Computed values

Ti3Ta2Ru4Cu (space group #99) / PBE / DOS near E_F (about ±0.2 eV) 0.469 states/eV per atom
In2AlAs3 (space group #156) / PBE / average volume per atom 27.5 Å^3/atom